Simulation summary

TaCl5 adsorbate on a clean GaN(10-10) substrate, molecular adsorption, coverage 1.01 nm⁻²; r²SCAN+rVV10 (remark: partly dissociated, with a bond stretched by over 18%); shortest adsorbate–surface Cl–Ga distance: 2.25 angstrom; shortest adsorbate–surface Ta–N distance: 2.05 angstrom; largest adsorption-induced change in Ta-Cl bond length: 0.425 angstrom